* gas-phase dissociative ionization e⁻ + InMe(PH3) → InMe⁺ + PH3 + 2 e⁻: r2SCAN-D4//ωB97X-D3(BJ) (remark: not checked against measurements) reaction threshold energy from thermochemistry at 0 K 7.42 eV
* CpH adsorbed on Mo/N-terminated β-Mo2N(001): rev-vdW-DF2 change in zero-point energy upon adsorption -0.02 eV, net Bader charge of the adsorbate -0.93 e, ΔWF on adsorption, 1.08 nm² per adsorbate -0.28 eV, harmonic ν_max of the adsorbate 3056 cm-1